First-principles data

1. Ag$_3$Na$_2$P$_2$Rb (space group R-3m): optB86b-vdW net magnetic moment 0.00 μB per atom
2. AsO$_4$Sb (space group P2$_1$/c): r2SCAN meta-GGA net magnetic moment 0.00 μB per atom
3. Cd$_2$Hg$_2$Na$_{11}$ (space group C222): r2SCAN meta-GGA net magnetic moment 0.00 μB per atom
4. La$_2$O$_2$RbSb (space group P-3m1): HSE06 hybrid DFT net magnetic moment 0.00 μB per atom
5. AgCuZn$_4$ (space group F-43m): r2SCAN meta-GGA net magnetic moment 0.00 μB per atom
6. Li2(BF4)(BH4) (space group P-4): r2SCAN meta-GGA net magnetic moment 0.00 μB per atom
7. AuCa$_3$Na$_2$Sb$_3$ (space group Amm2): HSE06 hybrid DFT net magnetic moment 0.00 μB per atom
8. CdHgLa (space group P-6m2): r2SCAN meta-GGA net magnetic moment 0.08 μB per atom
9. As$_3$Ca$_2$Mn$_4$P (space group P-3m1): r²SCAN+rVV10 net magnetic moment 0.00 μB per atom
10. KI3O8 (space group P-421m): r2SCAN meta-GGA net magnetic moment 0.00 μB per atom
11. Ag$_2$CdS$_4$Ti (space group I-4): r²SCAN+rVV10 net magnetic moment 0.00 μB per atom
12. CaN$_2$Ti (space group P6$_3$/mmc): r²SCAN+rVV10 net magnetic moment 0.00 μB per atom